Simulation summary

When half-Heusler NbRhSn (+0.75% uniaxial strain parallel to [111]) is calculated with evGW0@r²SCAN, the computed bandgap energy is 1.00 eV.